Computed values

- La2Ag4Al5 (#69): r2SCAN meta-GGA ⟨V_Bader⟩(La) 23.6 Å3, ⟨V_Bader⟩(Ag) 26.1 Å3, ⟨V_Bader⟩(Al) 16.1 Å3
- FrCaBiCl6 (#149): r2SCAN+rVV10 ⟨V_Bader⟩(Fr) 44.8 Å3, ⟨V_Bader⟩(Ca) 13.1 Å3, ⟨V_Bader⟩(Bi) 20.4 Å3, ⟨V_Bader⟩(Cl) 36.1 Å3
- Ba2MgIr4Si4 (#63): r2SCAN meta-GGA ⟨V_Bader⟩(Ba) 24.7 Å3, ⟨V_Bader⟩(Mg) 7.3 Å3, ⟨V_Bader⟩(Ir) 26.6 Å3, ⟨V_Bader⟩(Si) 13.7 Å3
- Mo4Rh3Pt2 (#12): r2SCAN meta-GGA ⟨V_Bader⟩(Mo) 13.2 Å3, ⟨V_Bader⟩(Rh) 15.0 Å3, ⟨V_Bader⟩(Pt) 17.3 Å3
- Zr6AsSe2 (#58): r2SCAN meta-GGA ⟨V_Bader⟩(Zr) 18.5 Å3, ⟨V_Bader⟩(As) 24.0 Å3, ⟨V_Bader⟩(Se) 23.9 Å3
- Sc4C2F3 (P-3m1): r2SCAN+rVV10 ⟨V_Bader⟩(Sc) 9.9 Å3, ⟨V_Bader⟩(C) 16.6 Å3, ⟨V_Bader⟩(F) 14.4 Å3
- Ba4CaTa3O12 (Im-3m): r2SCAN meta-GGA ⟨V_Bader⟩(Ba) 22.2 Å3, ⟨V_Bader⟩(Ca) 10.3 Å3, ⟨V_Bader⟩(Ta) 9.4 Å3, ⟨V_Bader⟩(O) 13.4 Å3
- Ca2SnBi (#123): r2SCAN+rVV10 ⟨V_Bader⟩(Ca) 15.4 Å3, ⟨V_Bader⟩(Sn) 41.5 Å3, ⟨V_Bader⟩(Bi) 43.3 Å3